Simulation summary

* orthorhombic TlAg5Te4 in Immm, #71: DFT-HSE06 calculated E_gap with SO coupling 0.00 eV
* Ag2AuBi in P4/mmm: DFT-HSE06 calculated E_gap with SO coupling 0.00 eV
* monoclinic Fe3PtP4 in Pm, #6: DFT-r2SCAN calculated E_gap with SO coupling 0.00 eV
* YScTeSe in R3m: DFT-HSE06 calculated E_gap with SO coupling 0.00 eV
* orthorhombic HfCu2Ga3 in Cmmm, #65: DFT-r2SCAN calculated E_gap with SO coupling 0.00 eV
* triclinic Au2GeBi2 in P-1, #2: DFT-r2SCAN calculated E_gap with SO coupling 0.00 eV
* orthorhombic La2Ir3Pd2B4 in Fmmm, #69: DFT-r2SCAN calculated E_gap with SO coupling 0.00 eV
* monoclinic AuAsTe in Cm, #8: DFT-HSE06 calculated E_gap with SO coupling 0.00 eV
* tetragonal La5AlTe4 in I4/m, #87: DFT-HSE06 calculated E_gap with SO coupling 0.00 eV
* monoclinic PtAg4 in C2/m, #12: DFT-r2SCAN calculated E_gap with SO coupling 0.00 eV
* monoclinic Y5BiSe4 in C2/m, #12: r2SCAN+rVV10 calculated E_gap with SO coupling 0.00 eV
* orthorhombic Y2RhAuGa4 in Amm2, #38: DFT-r2SCAN calculated E_gap with SO coupling 0.00 eV
* cubic MnCoIrAl in F-43m, #216: DFT-r2SCAN calculated E_gap with SO coupling 0.00 eV
* tetragonal PdGaSb in P42/mmc, #131: DFT-HSE06 calculated E_gap with SO coupling 0.00 eV
* monoclinic Ba8Pd2PtAu in P2/m, #10: DFT-r2SCAN calculated E_gap with SO coupling 0.00 eV
* trigonal ordered Ba0.5Sr0.5MgSn in P-3m1, #164: DFT-r2SCAN calculated E_gap with SO coupling 0.00 eV